DFT results

Within HSEsol, monoclinic ordered Hf$_{0.5}$Ti$_{0.5}$SSe (P2/m, No. 10) is found to have a calculated smallest valence-to-conduction band gap at the same k-point of 0.778 eV.